[r2SCAN] monoclinic hafnium dioxide, phosphorus-for-oxygen substitution (PO), on the O site with 3 Hf neighbours at a mean 2.08 Å, net spin 0 μB at charge +1 and 1 μB at charge 0 (remark: it has rearranged away from the named sites; a lower electronic state was found; one charge is never the lowest (negative U); the host also self-traps holes; such values missed their lab check): free-to-bound emission linewidth at 0 K (hole capture in charge state 0) = 0.43 eV
[HSE06] 4H-carborundum [P63mc, No. 186], beryllium-for-carbon substitution (BeC), on the quasi-cubic site of C, net spin 0 μB at charge +4 and 1 μB at charge +3 (remark: it has rearranged away from the named sites; an unsure charge correction; such values missed their lab check): luminescence band width at 0 K for capture of an electron by the defect with charge +4 = 0.34 eV
[DD-r2SCAN] β-trisilicon tetranitride, iridium-for-silicon substitution (IrSi), net spin 1 μB at charge -4 and 0 μB at charge -5 (remark: an unsure charge correction; such values missed their lab check): free-to-bound emission linewidth at 0 K (hole capture in charge state -5) = 0.51 eV
[DD-r2SCAN] wurtzite gallium(III) nitride [P63mc, No. 186], nitrogen vacancy neighboring a calcium-for-gallium substitution (VN–CaGa), net spin 1 μB at charge +1 and 0 μB at charge 0 (remark: such values missed their lab check): luminescence band width at 0 K for capture of an electron by the defect with charge +1 = 0.41 eV
[DD-r2SCAN] c-elemental silicon, vacancy neighboring substitutional tin (VSi–SnSi), net spin 1 μB at charge -1 and 0 μB at charge -2 (remark: it has rearranged away from the named sites; such values missed their lab check): luminescence band width at 0 K for capture of an electron by the defect with charge -1 = 0.09 eV, free-to-bound emission linewidth at 0 K (hole capture in charge state -2) = 0.08 eV